Computed values

Within r2SCAN ΔSCF on r2SCAN+rVV10 geometries, a Cl atom (bonded to Si of the surface) of reacted BCl3 (split into BCl2 (on N) and Cl (on Si)) on clean β-Si3N4(10-10) surface (surface coverage 0.76 nm⁻²) (remark: its lab check passed, but had no case like this; other products may be lower) is found to have a binding energy E_b of the chlorine 2p3/2 level with respect to the vacuum level of the surface without adsorbates (calibrated to one measured line) of 205.29 eV.

Within r2SCAN ΔSCF on r2SCAN+rVV10 geometries, a Cl atom (in BCl2; bonded to B, and to 3 Ta of the surface) of the adsorbed product of the step BCl3 → BCl2* + Cl* on bare (110)-oriented tantalum surface (surface coverage 0.81 nm⁻²) (remark: its lab check passed, but had no case like this; the product may have lower forms) is found to have a Cl 2p3/2 binding energy (referenced to the Fermi level, calibrated to one measured line) of 200.19 eV.

Within r2SCAN ΔSCF on r2SCAN+rVV10 geometries, a Cl atom (bonded to 3 Pd of the surface; one of 2 alike) of reacted Si2Cl6 (split into Cl3Si (on Pd), 2 × Cl (on Pd) and ClSi (on Pd)) on bare (111)-oriented palladium surface (surface coverage 0.95 nm⁻²) (remark: its lab check passed, but had no case like this; other products may be lower) is found to have a Cl 2p3/2 binding energy (referenced to the Fermi level, calibrated to one measured line) of 197.87 eV.

Within r2SCAN ΔSCF on r2SCAN+rVV10 geometries, a surface Cl atom (bonded to Si, and to Al of the adsorbate; 0.2 Å below the adsorbate-free surface's top heavy atom) beside reacted AlHMe2 (split into CH4AlCl (with Cl from the slab, on Cl) and CH3 (on Si)) on Si(100)-(2×1) with the dangling bond of every dimer atom saturated by one Cl (surface coverage 0.85 nm⁻²) (remark: its lab check passed, but had no case like this; other products may be lower) is found to have a binding energy E_b of the chlorine 2p3/2 level with respect to the vacuum level of the surface without adsorbates (calibrated to one measured line) of 205.16 eV.

A Cl atom (bonded to Hf; one of 3 alike) of intact adsorbed HfCl4 on bixbyite In2O3 exposing an adsorbate-free (111) plane (surface coverage 0.56 nm⁻²) was studied in r2SCAN ΔSCF on r2SCAN+rVV10 geometries (remark: its lab check passed, but had no case like this; partly dissociated, with a bond stretched by over 18%; at best metastable, as a reacted form is lower), where its binding energy E_b of the chlorine 2p3/2 level with respect to the vacuum level of the surface without adsorbates (calibrated to one measured line) equals 203.81 eV.

Within PBEsol ΔSCF on r2SCAN+rVV10 geometries, a Cl atom (bonded to Sn; accepting an H bond from O; one of 3 alike) of intact adsorbed SnCl4 on HfO2 (amorphous, 6.7 surface OH per nm²) (surface coverage 0.84 nm⁻²) (remark: its lab check passed, but had no case like this; one small patch, and a learned potential made the glass) is found to have a binding energy E_b of the chlorine 2p3/2 level with respect to the vacuum level of the surface without adsorbates (calibrated to one measured line) of 203.15 eV.

Within HSE06 ΔSCF on r2SCAN+rVV10 geometries, a Cl atom (in AlCl; bonded to Al; accepting an H bond from O) of the adsorbed product of the step O-H* + O-AlCl2* → (O)2AlCl* + HCl (earlier: AlCl3 monomer binds at O-H and loses Cl as HCl) on amorphous InGaZnO4 with 6.9 OH per nm² (coverage 0.86 per nm²) (remark: its lab check passed, but had no case like this; one small patch, and a learned potential made the glass; the surface is metastable, as it has a lower form; the product may have lower forms) is found to have a binding energy E_b of the chlorine 2p3/2 level with respect to the vacuum level of the surface without adsorbates (calibrated to one measured line) of 203.36 eV.

Within PBEsol ΔSCF on r2SCAN+rVV10 geometries, a Cl atom (bonded to Ti of the surface; accepting an H bond from N; one of 2 alike) of reacted Cl2 (split into 2 × Cl (on Ti)) on TiN(111) with a complete NH monolayer at the would-be N positions (surface coverage 1.08 nm⁻²) (remark: its lab check passed, but had no case like this; an idealized termination; other products may be lower) is found to have a Cl 2p3/2 binding energy (referenced to the Fermi level, calibrated to one measured line) of 198.05 eV.

Within HSE06 ΔSCF on r2SCAN+rVV10 geometries, a Cl atom (bonded to Al, and to Al of the surface; Cl-Al 2.28 Å, Cl-surface Al 2.29 Å) of intact adsorbed AlCl3 on bare a-Al2O3 (surface coverage 0.90 nm⁻²) (remark: its lab check passed, but had no case like this; one small patch, and a learned potential made the glass; partly dissociated, with a bond stretched by over 18%; a bond of the surface opens) is found to have a binding energy E_b of the chlorine 2p3/2 level with respect to the vacuum level of the surface without adsorbates (calibrated to one measured line) of 205.97 eV.

A Cl atom (in Cl3Ti; bonded to Ti; accepting an H bond from O; one of 3 alike) of the adsorbed product of the step O-H* + TiCl4 → O-TiCl3* + HCl on amorphous Ta2O5 with 4.7 OH per nm² (coverage 0.79 per nm²) was studied in r2SCAN ΔSCF on r2SCAN+rVV10 geometries (remark: its lab check passed, but had no case like this; one small patch, and a learned potential made the glass; the surface is metastable, as it has a lower form; the product may have lower forms), where its binding energy E_b of the chlorine 2p3/2 level with respect to the vacuum level of the surface without adsorbates (calibrated to one measured line) equals 203.16 eV.

Within RPBE ΔSCF on r2SCAN+rVV10 geometries, a Cl atom (bonded to W; Cl-W 2.35 Å) of intact adsorbed WCl6 on bare (111)-oriented iridium surface (surface coverage 0.98 nm⁻²) (remark: its lab check passed, but had no case like this; at best metastable, as a reacted form is lower; a charge-transfer final state, so the main line may lie higher) is found to have a Cl 2p3/2 binding energy (referenced to the Fermi level, calibrated to one measured line) of 197.48 eV.

Within r2SCAN ΔSCF on r2SCAN+rVV10 geometries, a Cl atom (bonded to 3 Co of the surface) of the adsorbed product of the step TaCl5 → TaCl4* + Cl* on bare (0001)-oriented cobalt surface (surface coverage 1.19 nm⁻²) (remark: its lab check passed, but had no case like this; the product may have lower forms) is found to have a Cl 2p3/2 binding energy (referenced to the Fermi level, calibrated to one measured line) of 198.63 eV.

A Cl atom (in AlCl2; bonded to Al; Cl-Al 2.16 Å) of reacted AlCl3 (split into AlCl2 (on F and O) and Cl (on Zn)) on fluorinated wurtzite ZnO(10-10), with 11.9 F per nm² (coverage 0.75 per nm²) was studied in PBEsol ΔSCF on r2SCAN+rVV10 geometries (remark: its lab check passed, but had no case like this; the surface is metastable, as it has a lower form; other products may be lower), where its binding energy E_b of the chlorine 2p3/2 level with respect to the vacuum level of the surface without adsorbates (calibrated to one measured line) equals 205.40 eV.

A Cl atom (in Cl3MoO; bonded to Mo) of the adsorbed product of the step MoOCl4 → MoOCl3* + Cl* on bare (111)-oriented platinum surface (surface coverage 0.94 nm⁻²) was studied in r2SCAN ΔSCF on r2SCAN+rVV10 geometries (remark: its lab check passed, but had no case like this; the program warned about the relaxation's electronic state; the product may have lower forms; a charge-transfer final state, so the main line may lie higher), where its Cl 2p3/2 binding energy (referenced to the Fermi level, calibrated to one measured line) equals 197.67 eV.

A Cl atom (in BCl2; bonded to B, and to 2 W of the surface) of the adsorbed product of the step BCl3 → BCl2* + Cl* on bare (110)-oriented tungsten surface (surface coverage 0.88 nm⁻²) was studied in PBEsol ΔSCF on r2SCAN+rVV10 geometries (remark: its lab check passed, but had no case like this; the product may have lower forms), where its Cl 2p3/2 binding energy (referenced to the Fermi level, calibrated to one measured line) equals 200.00 eV.

A Cl atom (in ClH2Si; bonded to Si) of the adsorbed product of the step SiH2Cl2 → SiH2Cl* + Cl* on bare (110)-oriented copper surface (surface coverage 0.93 nm⁻²) was studied in r2SCAN ΔSCF on r2SCAN+rVV10 geometries (remark: its lab check passed, but had no case like this; the product may have lower forms), where its Cl 2p3/2 binding energy (referenced to the Fermi level, calibrated to one measured line) equals 198.99 eV.

Within PBEsol ΔSCF on r2SCAN+rVV10 geometries, a Cl atom (in Cl3Si; bonded to Si, and to Ti of the surface; one of 2 alike) of reacted SiCl4 (split into Cl3Si (on O and Ti) and Cl (on Ti)) on bare anatase TiO2(101) (coverage 0.86 per nm²) (remark: its lab check passed, but had no case like this; other products may be lower) is found to have a binding energy E_b of the chlorine 2p3/2 level with respect to the vacuum level of the surface without adsorbates (calibrated to one measured line) of 205.53 eV.

Within r2SCAN ΔSCF on r2SCAN+rVV10 geometries, a Cl atom (in Cl3Si; bonded to Si, and to Mg of the surface; Cl-Si 2.07 Å, Cl-surface Mg 2.68 Å) of the adsorbed product of the step Si2Cl6 → SiCl3* + SiCl3* (SiCl3 = trichlorosilyl) on clean MgO(100) surface (surface coverage 0.71 nm⁻²) (remark: its lab check passed, but had no case like this; the product may have lower forms) is found to have a binding energy E_b of the chlorine 2p3/2 level with respect to the vacuum level of the surface without adsorbates (calibrated to one measured line) of 204.97 eV.

Within PBEsol ΔSCF on r2SCAN+rVV10 geometries, a Cl atom (in Cl3Ti; bonded to Ti; one of 3 alike) of the adsorbed product of the step TiCl4 → TiCl3* + Cl* on bare (111)-oriented gold surface (surface coverage 0.86 nm⁻²) (remark: its lab check passed, but had no case like this; the real surface's full reconstruction is left out; the product may have lower forms) is found to have a Cl 2p3/2 binding energy (referenced to the Fermi level, calibrated to one measured line) of 198.23 eV.

Within PBEsol ΔSCF on r2SCAN+rVV10 geometries, a Cl atom (in Cl2HSi; bonded to Si; one of 2 alike) of reacted SiHCl3 (split into Cl2HSi (on As) and Cl (on Ga)) on bare GaAs(110) (coverage 0.74 per nm²) (remark: its lab check passed, but had no case like this; other products may be lower) is found to have a binding energy E_b of the chlorine 2p3/2 level with respect to the vacuum level of the surface without adsorbates (calibrated to one measured line) of 204.81 eV.

Within r2SCAN ΔSCF on r2SCAN+rVV10 geometries, a Cl atom (bonded to Si, and to Rh of the surface; one of 2 alike) of intact adsorbed SiMe2Cl2 on bare (111)-oriented rhodium surface (surface coverage 1.01 nm⁻²) (remark: its lab check passed, but had no case like this; at best metastable, as a reacted form is lower) is found to have a Cl 2p3/2 binding energy (referenced to the Fermi level, calibrated to one measured line) of 200.16 eV.

A Cl atom (in Cl2HSi; bonded to Si; one of 2 alike) of reacted SiHCl3 (split into Cl2HSi (on P) and Cl (on In)) on clean InP(110) surface (surface coverage 0.68 nm⁻²) was studied in PBEsol ΔSCF on r2SCAN+rVV10 geometries (remark: its lab check passed, but had no case like this; other products may be lower), where its binding energy E_b of the chlorine 2p3/2 level with respect to the vacuum level of the surface without adsorbates (calibrated to one measured line) equals 204.94 eV.

Within r2SCAN ΔSCF on r2SCAN+rVV10 geometries, a Cl atom (in Cl2MoO; bonded to Mo, and to Si of the surface) of reacted MoOCl4 (split into Cl2MoO (on Co and Si), Cl (on Si) and Cl (on Co and Si)) on clean CoSi2(111) with the surface stacking sequence Si/Co/Si (surface coverage 0.91 nm⁻²) (remark: its lab check passed, but had no case like this; other products may be lower) is found to have a Cl 2p3/2 binding energy (referenced to the Fermi level, calibrated to one measured line) of 198.41 eV.

Within PBEsol ΔSCF on r2SCAN+rVV10 geometries, a Cl atom (bonded to Si) of intact adsorbed SiHCl3 on bare (111)-oriented aluminum surface (surface coverage 0.91 nm⁻²) (remark: its lab check passed, but had no case like this; partly dissociated, with a bond stretched by over 18%; at best metastable, as a reacted form is lower; a charge-transfer final state, so the main line may lie higher) is found to have a Cl 2p3/2 binding energy (referenced to the Fermi level, calibrated to one measured line) of 199.19 eV.